Calculated properties

La2Pd2PBiO2 (P4mm), at 2.5 GPa by r²SCAN -> change in volume -3.126 %
Ga2AlP2As (P-3m1), at a pressure of 3 GPa by GGA-PBEsol -> change in volume -2.920 %